Calculated properties

compound & symmetry & system & functional & result \\
\hline
2H-TaS2 & P63/mmc & sheet, 1 layer & PW91 & electronic density of states near the Fermi level (within about 0.2 eV) 0.752 states/eV per atom \\
Sr-Au compound SrAu5 & P6/mmm, no. 191 & Cs_Sr center, Cs doping level: 16.7% & r2SCAN & electronic density of states near the Fermi level (within about 0.4 eV) 0.320 states/eV per atom \\
NbWO4 & Cmmm & (010) surface, 3.5 Å film & PET-MAD-S 1.6 (machine-learned potential) & surface energy γ 1.58 J/m^2 \\
ordered ScTa0.5Nb0.5O4 & P2, no. 3 & - & PBE & average volume per atom 11.9 Å^3/atom \\